DFT results

## bare Ir(111), ordered monolayer of the phosphonic acid C11H25O4P (R-PO(OH)2 → RPO3H* + ½ H2, R = 11-hydroxyundecyl), 4.49 molecules per nm², 2 per cell
optB88-vdW on rev-vdW-DF2 geometries results
remark: not checked against measurements; noisy by about 0.05 eV
φ (uncoated substrate): 5.77 eV

## clean Ta(110), ordered monolayer of the thiol C11H24OS (R-SH → RS* + ½ H2, R = 11-hydroxyundecyl), 4.35 molecules/nm², 1 per cell
optB88-vdW on rev-vdW-DF2 geometries results
remark: not checked against measurements; noisy by about 0.05 eV
φ (uncoated substrate): 4.99 eV